First-principles data

Ir(100) with adsorbed cyclo-CH₂CH₂CH₂CHCHCH was studied in rev-vdW-DF2, where its shortest bond from adsorbate C to surface Ir equals 2.14 Å, its shortest bond from adsorbate H to surface Ir equals 1.98 Å, its longest C-C bond length within the adsorbate equals 1.53 Å and its C-H bond length within the adsorbate equals 1.15 Å.
the CO/IrO₂(110) adsorption system with a bare substrate (molecularly adsorbed at 0.83 per nm²) was studied in rev-vdW-DF2 (remark: the thin slab distorts), where its shortest bond from adsorbate C to surface Ir equals 1.86 Å.